First-principles data

Q: What does r2SCAN meta-GGA give for the (001) surface of Ta5Ru6Cu (space group Immm) (19.7 Å film)?
A: The average nearest-neighbor distance is 2.630 angstrom, the z_max − z_min of the slab's atomic positions is 17.90 angstrom and the closest atom–atom distance is 2.507 angstrom.

Task: estimate the r2SCAN meta-GGA result for a neutral Al-on-Pt antisite defect in AlCoPt2 (space group P4/mmm) (relative to the pure elements, supercell of 32 atoms) (remark: doubtful: it includes the strain energy of another functional's geometry).
Answer: energy of formation -0.18 eV

Task: estimate the PBEsol+D3(BJ) result for substitutional Cl on the Se site (site 3 of 3) in SbSe (space group P-3m1) (substitution level 1/24) (remark: doubtful: it includes the strain energy of another functional's geometry).
Answer: substitution energy 0.09 eV

Q: What does HSE06 hybrid DFT give for Hf3MnSc3SeTe (space group P-6) (remark: doubtful: it includes the strain energy of another functional's geometry)?
A: The mixing enthalpy with respect to P-62m Sc3Hf3MnTe2 and P-62m Sc3Hf3MnSe2 is -33.33 meV/atom.